Calculated properties

The O atom (of those within 4 Å) whose 1s level changes most at an O vacancy (charge 0) in a-In–Ga–Zn–O with cation ratio In:Ga:Zn = 4:2:3 was studied in LAK with a full core hole on r²SCAN geometries (remark: such values missed their lab check; a learned potential made the glass; some sites may ionize in a larger cell; some sites include a lasting rearrangement of the glass), where its spread (1 s.d.) of the shift in the centre of gravity of the O K-edge absorption among 23 sites equals 0.17 eV, its O K-edge XANES centre-of-gravity shift relative to the defect-free host at the same atom, averaged over the 3 sites coordinated by 2 In, 1 Ga and 1 Zn equals -0.09 eV, its shift in the centre of gravity of the O K-edge absorption with respect to the same atom in the absence of the defect, mean across the 4 sites with 3 In and 1 Zn bonded neighbours equals -0.06 eV and its O K-edge XANES centre-of-gravity shift relative to the defect-free host at the same atom, averaged over the 4 sites coordinated by 1 In, 1 Ga and 1 Zn equals 0.16 eV.